Computed values

DFT-r2SCAN gives LuSbS (I4/mmm, no. 139) (remark: without LO-TO splitting) a highest Γ-point phonon frequency of 286 cm^-1.
DFT-HSE06 gives SrThRbCsS4 (P2/m, no. 10) a volume per atom of 32 Å³ per atom.
DFT-r2SCAN gives Cd2SrBaF8 (Cm, no. 8) an average distance from Ba to its 9 nearest neighbors of 2.758 Å and an average distance from Sr to its 9 nearest neighbors of 2.665 Å.
DFT (LDA) predicts that Zn4HgCdS2Te4 (C222, no. 21) (remark: doubtful: it includes the strain energy of another functional's geometry) has an energy of mixing ΔE_mix (reference states: CdZn2STe2 and HgZn2STe2, both in space group I-4m2) of -0.081 meV/atom.
MACE-MPA-0 (machine-learned potential) gives ZnPt2Sc (I4/mmm, no. 139) a softest optical mode frequency at q = 0 (negative if unstable) of 89.06 cm^-1.
DFT-PBEsol gives Sn8RhRu3 (P422, no. 89) (+1% equibiaxial strain in (100)) a softest optical mode frequency at q = 0 (negative if unstable) of 34.44 cm^-1.
DFT-r2SCAN predicts that HfO (P-62m) has a highest phonon frequency at q = 0 for the cell used in the calculation of 558.7 cm^-1.
DFT-r2SCAN gives Mg2SnGeAs2P2 (C2) an εs of 11.